At the transition-state theory on rev-vdW-DF2//r²SCAN+rVV10 level, the reaction Hf(NMe2)4 → Hf(NMe2)3* + NMe2* (Hf(NMe2)4 = tetrakis(dimethylamido)hafnium) at a full inhibitor layer of (dimethylamino)trimethylsilane (bound by SiMe3(NMe2) → SiC5H14N* + ½ H2; 2.0 per nm²) on clean W(110) surface (1.48 nm² slab cell, gas phase at 10 Pa) (remark: not checked against measurements; an unconfirmed saddle; other bonds change too; the inhibitors move aside, over an unknown barrier; the product can fall back, so it assumes a further step that takes 1 s; with estimated vibrations) shows a log10 of the net turnover frequency in s⁻¹ at 150 °C, neglecting competing reactions of -32.0, a log10 of the net turnover frequency in s⁻¹ at 250 °C, neglecting competing reactions of -29.7 and a log10 of the net turnover frequency in s⁻¹ at 350 °C, neglecting competing reactions of -28.0.